{"compound": "a-In-Ga-O (cation ratio In:Ga = 2:1)", "system": "O atom (neighbours Ga at 1.99 Å (which has 4 O), In at 2.16 Å (5 O), In at 2.20 Å (5 O), In at 2.28 Å (4 O); 3.99 Å from the defect) at an O vacancy (charge 0; the missing O was bonded to 3 In; nearest metals In at 1.7 Å, In at 2.0 Å, In at 2.2 Å, In at 3.2 Å and In at 3.3 Å)", "method": "r²SCAN with a full core hole", "remark": "such values missed their lab check; a learned potential made the glass", "shift of the onset of the O K-edge absorption (relative to the same atom without the defect) [eV]": 0.53, "shift of the centroid of the O K-edge absorption (relative to the same atom without the defect) [eV]": -0.01}
{"compound": "a-Ga-Zn-O (cation ratio Ga:Zn = 2:1)", "system": "O atom (of a hydroxyl; neighbours Ga at 1.84 Å (which has 4 O), Ga at 1.93 Å (5 O); H at 1.008 Å; 1.01 Å from the defect) at interstitial H (charge +1; as a hydroxyl; nearest metals Ga at 2.3 Å, Ga at 2.5 Å, Ga at 2.5 Å, Ga at 2.7 Å and Zn at 2.8 Å)", "method": "LAK with a full core hole on r²SCAN geometries", "remark": "such values missed their lab check; a learned potential made the glass; includes a lasting rearrangement of the glass", "shift of the onset of the O K-edge absorption (relative to the same atom without the defect) [eV]": 1.75, "shift of the centroid of the O K-edge absorption (relative to the same atom without the defect) [eV]": 1.16}
{"compound": "a-In-Zn-O (cation ratio In:Zn = 2:1)", "system": "O atom (neighbours Zn at 1.91 Å (which has 5 O), Zn at 1.92 Å (4 O), In at 2.24 Å (4 O); 3.1 Å from the defect) at an O vacancy (charge 0; the missing O was bonded to 3 In; nearest metals In at 1.3 Å, In at 1.7 Å, In at 3.4 Å, Zn at 3.5 Å and In at 3.5 Å)", "method": "r²SCAN with half a core hole", "remark": "such values missed their lab check; a learned potential made the glass; the structure isn't a minimum in HSE06; it may ionize in a larger cell; includes a lasting rearrangement of the glass", "shift of the onset of the O K-edge absorption (relative to the same atom without the defect) [eV]": -0.53, "shift of the centroid of the O K-edge absorption (relative to the same atom without the defect) [eV]": -0.07}
{"compound": "amorphous In-Ga-Zn oxide (In:Ga:Zn = 2:3:1)", "system": "O atom (neighbours Ga at 1.89 Å (which has 5 O), In at 2.12 Å (5 O), In at 2.34 Å (6 O), In at 2.42 Å (4 O); 2.52 Å from the defect) at an O vacancy (charge 0; the missing O was bonded to 2 In, 1 Ga and 1 Zn; nearest metals In at 1.9 Å, Ga at 2.2 Å, Zn at 2.4 Å, In at 2.8 Å and Ga at 3.5 Å)", "method": "LAK with a full core hole on r²SCAN geometries", "remark": "such values missed their lab check; a learned potential made the glass", "shift of the onset of the O K-edge absorption (relative to the same atom without the defect) [eV]": -0.15, "shift of the centroid of the O K-edge absorption (relative to the same atom without the defect) [eV]": -0.44}
{"compound": "amorphous indium gallium zinc oxide with an atomic ratio of In:Ga:Zn = 1:4:1", "system": "O atom (neighbours Ga at 1.88 Å (which has 3 O), Zn at 1.92 Å (4 O), In at 2.09 Å (5 O); 2.92 Å from the defect) at an O vacancy (charge 0; the missing O was bonded to 3 Ga and 1 Zn; nearest metals Ga at 1.4 Å, Ga at 1.8 Å, Ga at 2.4 Å, Zn at 2.5 Å and Ga at 3.7 Å)", "method": "LAK with a full core hole on r²SCAN geometries", "remark": "such values missed their lab check; a learned potential made the glass", "shift of the onset of the O K-edge absorption (relative to the same atom without the defect) [eV]": -0.34, "shift of the centroid of the O K-edge absorption (relative to the same atom without the defect) [eV]": 0.13}
{"compound": "amorphous In-Zn oxide (In:Zn = 5:1)", "system": "O atom (neighbours Zn at 2.00 Å (which has 5 O), In at 2.09 Å (6 O), In at 2.12 Å (6 O); 2.66 Å from the defect) at an O vacancy (charge +2; the missing O was bonded to 4 In; nearest metals In at 2.0 Å, In at 2.5 Å, In at 2.9 Å, In at 3.0 Å and Zn at 3.2 Å)", "method": "r²SCAN with a full core hole", "remark": "such values missed their lab check; a learned potential made the glass; includes a lasting rearrangement of the glass", "shift of the onset of the O K-edge absorption (relative to the same atom without the defect) [eV]": -0.38, "shift of the centroid of the O K-edge absorption (relative to the same atom without the defect) [eV]": -0.07}
{"compound": "amorphous Ga-Zn oxide (Ga:Zn = 5:1)", "system": "O atom (neighbours Ga at 1.80 Å (which has 4 O), Ga at 1.81 Å (4 O); 3.35 Å from the defect) at an O vacancy (charge 0; the missing O was bonded to 3 Ga; nearest metals Ga at 1.5 Å, Ga at 1.7 Å, Ga at 2.4 Å, Ga at 3.1 Å and Ga at 3.4 Å)", "method": "LAK with a full core hole on r²SCAN geometries", "remark": "such values missed their lab check; a learned potential made the glass", "shift of the onset of the O K-edge absorption (relative to the same atom without the defect) [eV]": -0.70, "shift of the centroid of the O K-edge absorption (relative to the same atom without the defect) [eV]": -0.52}
{"compound": "amorphous Ga-Zn oxide (Ga:Zn = 1:5)", "system": "O atom (neighbours Ga at 1.89 Å (which has 4 O), Zn at 1.92 Å (3 O), Zn at 2.06 Å (4 O), Zn at 2.29 Å (4 O); 2.72 Å from the defect) at an O vacancy (charge +2; the missing O was bonded to 1 Ga and 3 Zn; nearest metals Zn at 2.0 Å, Zn at 2.4 Å, Zn at 2.6 Å, Ga at 2.6 Å and Zn at 3.0 Å)", "method": "r²SCAN with a full core hole", "remark": "such values missed their lab check; a learned potential made the glass", "shift of the onset of the O K-edge absorption (relative to the same atom without the defect) [eV]": -0.31, "shift of the centroid of the O K-edge absorption (relative to the same atom without the defect) [eV]": -0.16}
{"compound": "a-In-Ga-O (cation ratio In:Ga = 1:2)", "system": "O atom (of a hydroxyl; neighbours In at 2.13 Å (which has 6 O), In at 2.17 Å (6 O); H at 0.980 Å; 0.98 Å from the defect) at interstitial H (charge +1; as a hydroxyl; nearest metals Ga at 2.4 Å, In at 2.5 Å, Ga at 2.6 Å, In at 2.7 Å and Ga at 2.8 Å)", "method": "r²SCAN with half a core hole", "remark": "such values missed their lab check; a learned potential made the glass", "shift of the onset of the O K-edge absorption (relative to the same atom without the defect) [eV]": 1.78, "shift of the centroid of the O K-edge absorption (relative to the same atom without the defect) [eV]": 1.51}
{"compound": "a-Ga-Zn-O (cation ratio Ga:Zn = 1:1)", "system": "O atom (neighbours Ga at 1.86 Å (which has 4 O), Ga at 1.89 Å (4 O), Zn at 1.96 Å (4 O); 3.16 Å from the defect) at an O vacancy (charge +2; the missing O was bonded to 2 Ga and 1 Zn; nearest metals Zn at 2.7 Å, Ga at 2.7 Å, Ga at 3.1 Å, Zn at 3.7 Å and Ga at 3.8 Å)", "method": "r²SCAN with half a core hole", "remark": "such values missed their lab check; a learned potential made the glass", "shift of the onset of the O K-edge absorption (relative to the same atom without the defect) [eV]": -0.43, "shift of the centroid of the O K-edge absorption (relative to the same atom without the defect) [eV]": -0.12}
{"compound": "InGaZnO4 (amorphous, quench rate = 3 K/ps)", "system": "O atom (neighbours Ga at 1.96 Å (which has 4 O), In at 2.09 Å (5 O), In at 2.17 Å (5 O), Zn at 2.25 Å (5 O); 1.8 Å from the defect) at an O vacancy (charge +2; the missing O was bonded to 2 In and 1 Ga; nearest metals In at 2.0 Å, Ga at 2.1 Å, Ga at 2.5 Å, In at 2.7 Å and Ga at 3.3 Å)", "method": "r²SCAN with a full core hole", "remark": "such values missed their lab check; a learned potential made the glass", "shift of the onset of the O K-edge absorption (relative to the same atom without the defect) [eV]": 0.43, "shift of the centroid of the O K-edge absorption (relative to the same atom without the defect) [eV]": -0.40}
{"compound": "amorphous indium gallium zinc oxide with an atomic ratio of In:Ga:Zn = 1:1:2", "system": "O atom (neighbours Ga at 1.85 Å (which has 4 O), Zn at 1.99 Å (3 O), Zn at 2.07 Å (3 O), Zn at 2.10 Å (4 O); 2.45 Å from the defect) at an O vacancy (charge 0; the missing O was bonded to 1 Ga and 3 Zn; nearest metals Ga at 1.4 Å, Zn at 1.7 Å, Zn at 1.7 Å, Zn at 2.3 Å and Zn at 3.3 Å)", "method": "r²SCAN with a full core hole", "remark": "such values missed their lab check; a learned potential made the glass", "shift of the onset of the O K-edge absorption (relative to the same atom without the defect) [eV]": -0.22, "shift of the centroid of the O K-edge absorption (relative to the same atom without the defect) [eV]": -0.20}
{"compound": "amorphous In-Ga-Zn oxide (In:Ga:Zn = 2:1:3)", "system": "O atom (neighbours Zn at 2.01 Å (which has 4 O), Zn at 2.04 Å (5 O), In at 2.12 Å (5 O), In at 2.15 Å (5 O); 2.12 Å from the defect) at an O vacancy (charge +2; the missing O was bonded to 1 In, 1 Ga and 2 Zn; nearest metals Zn at 1.8 Å, In at 2.1 Å, Zn at 2.5 Å, Ga at 2.7 Å and Zn at 3.1 Å)", "method": "r²SCAN with a full core hole", "remark": "such values missed their lab check; a learned potential made the glass; includes a lasting rearrangement of the glass", "shift of the onset of the O K-edge absorption (relative to the same atom without the defect) [eV]": 0.15, "shift of the centroid of the O K-edge absorption (relative to the same atom without the defect) [eV]": 0.62}
{"compound": "amorphous indium gallium zinc oxide with an atomic ratio of In:Ga:Zn = 5:1:6", "system": "O atom (neighbours Zn at 1.97 Å (which has 4 O), In at 2.20 Å (3 O), In at 2.23 Å (6 O), In at 2.41 Å (6 O); 2.62 Å from the defect) at an O vacancy (charge 0; the missing O was bonded to 1 In and 2 Zn; nearest metals In at 1.3 Å, Zn at 1.7 Å, Zn at 2.7 Å, Zn at 2.8 Å and Zn at 3.2 Å)", "method": "r²SCAN with half a core hole", "remark": "such values missed their lab check; a learned potential made the glass; includes a lasting rearrangement of the glass", "shift of the onset of the O K-edge absorption (relative to the same atom without the defect) [eV]": -0.01, "shift of the centroid of the O K-edge absorption (relative to the same atom without the defect) [eV]": -0.32}
{"compound": "a-Ga-Zn-O (cation ratio Ga:Zn = 1:2)", "system": "O atom (neighbours Ga at 1.87 Å (which has 4 O), Zn at 1.96 Å (4 O), Zn at 2.03 Å (4 O), Zn at 2.12 Å (4 O); 2.69 Å from the defect) at an O vacancy (charge +2; the missing O was bonded to 1 Ga and 2 Zn; nearest metals Zn at 2.3 Å, Zn at 2.6 Å, Ga at 2.9 Å, Zn at 3.1 Å and Zn at 3.1 Å)", "method": "r²SCAN with a full core hole", "remark": "such values missed their lab check; a learned potential made the glass", "shift of the onset of the O K-edge absorption (relative to the same atom without the defect) [eV]": 0.22, "shift of the centroid of the O K-edge absorption (relative to the same atom without the defect) [eV]": 0.01}
{"compound": "amorphous indium gallium zinc oxide with an atomic ratio of In:Ga:Zn = 5:1:3", "system": "O atom (neighbours Zn at 1.95 Å (which has 4 O), In at 2.10 Å (5 O), In at 2.20 Å (5 O), In at 2.37 Å (6 O); 1.8 Å from the defect) at an O vacancy (charge +2; the missing O was bonded to 2 In and 2 Zn; nearest metals Zn at 1.8 Å, Zn at 2.0 Å, In at 2.4 Å, In at 2.4 Å and Ga at 3.1 Å)", "method": "r²SCAN with half a core hole", "remark": "such values missed their lab check; a learned potential made the glass; includes a lasting rearrangement of the glass", "shift of the onset of the O K-edge absorption (relative to the same atom without the defect) [eV]": 0.18, "shift of the centroid of the O K-edge absorption (relative to the same atom without the defect) [eV]": -0.04}